First-principles data

| formula | space group | case | theory | calculated band gap [eV] |
|---|---|---|---|---|
| PbCd4S3Se2 | Imm2 | - | HSE06 | 1.66 |
| Cu2CsP | I4_1/amd, No. 141 | under 2 GPa | HSE06 | 1.57 |